Calculated properties

cubic NaY$_3$F$_{10}$ [Fm-3m, cubic] by r2SCAN meta-GGA -> yttrium 4d occupation number per atom 1.0, band center ε_4d − E$_{VBM}$ of occupied Y states -2.23 eV, fluorine 2p occupation number per atom 5.6, band center ε_2p − E$_{VBM}$ of occupied F states -1.41 eV
Péligot's salt (potassium chlorochromate) by r2SCAN meta-GGA -> potassium 3p occupation number per atom 6.0, band center ε_3p − E$_{VBM}$ of occupied K states -10.65 eV, chromium 3d occupation number per atom 4.0, band center ε_3d − E$_{VBM}$ of occupied Cr states -3.26 eV, chlorine 3p occupation number per atom 5.4, band center ε_3p − E$_{VBM}$ of occupied Cl states -1.42 eV
RbTlSb [C2/m] by r²SCAN+rVV10 -> rubidium 4p occupation number per atom 6.0, occupied Rb 4p band centre relative to E$_F$ -12.34 eV, thallium 6s occupation number per atom 1.7, occupied Tl 6s band centre relative to E$_F$ -5.89 eV, thallium 6p occupation number per atom 1.6, antimony 5s occupation number per atom 1.6
trigonal V$_8$Al$_4$CN$_3$ [P-3m1, trigonal] by r2SCAN meta-GGA -> vanadium 3d occupation number per atom 3.8, occupied V 3d band centre relative to E$_F$ -2.57 eV, aluminum 3p occupation number per atom 2.3, occupied Al 3p band centre relative to E$_F$ -3.64 eV, carbon 2p occupation number per atom 3.2, occupied C 2p band centre relative to E$_F$ -4.68 eV
orthorhombic Rb$_2$Hg$_3$Se$_4$ [Ibam, orthorhombic] by r²SCAN+rVV10 -> rubidium 4p occupation number per atom 6.0, band center ε_4p − E$_{VBM}$ of occupied Rb states -10.68 eV, mercury 5d occupation number per atom 9.9, band center ε_5d − E$_{VBM}$ of occupied Hg states -6.32 eV, selenium 4p occupation number per atom 5.0, band center ε_4p − E$_{VBM}$ of occupied Se states -1.63 eV
tetragonal Ra$_2$Ca$_2$Sb$_2$O [I4/mmm, tetragonal] by r²SCAN+rVV10 -> antimony 5s occupation number per atom 1.8, band center ε_5s − E$_{VBM}$ of occupied Sb states -8.00 eV, antimony 5p occupation number per atom 5.0, band center ε_5p − E$_{VBM}$ of occupied Sb states -1.18 eV, oxygen 2p occupation number per atom 5.4, band center ε_2p − E$_{VBM}$ of occupied O states -3.01 eV
SrH4P2O6 [P-1] by r²SCAN+rVV10 -> hydrogen 1s occupation number per atom 0.7, band center ε_1s − E$_{VBM}$ of occupied H states -4.41 eV, phosphorus 3p occupation number per atom 1.5, band center ε_3p − E$_{VBM}$ of occupied P states -4.90 eV, oxygen 2p occupation number per atom 5.0, band center ε_2p − E$_{VBM}$ of occupied O states -2.24 eV
monoclinic Sr$_2$InGa$_2$ [C2/m, monoclinic] by r2SCAN meta-GGA -> indium 5s occupation number per atom 1.2, occupied In 5s band centre relative to E$_F$ -5.62 eV, indium 5p occupation number per atom 2.4, occupied In 5p band centre relative to E$_F$ -2.42 eV, gallium 4s occupation number per atom 1.3, occupied Ga 4s band centre relative to E$_F$ -5.87 eV